First-principles data

At the r2SCAN level, PdRh3Y4 (P4/mmm) shows a near-Fermi-level density of states (DOS, window half-width ≈ 0.4 eV) of 0.493 states/eV per atom.